[r²SCAN] diamond cubic Si [Fd-3m, #227], substitutional manganese atom, total magnetization (μB): 3 for q = 0, 4 for q = -1 (remark: may be a broken-symmetry spin state; the carrier changes its orbital on the way; from an extrapolated curve; such barriers missed their lab check, and real ones can be far lower): classical capture barrier from the configuration-coordinate curves (electron capture at charge 0) = 0.17 eV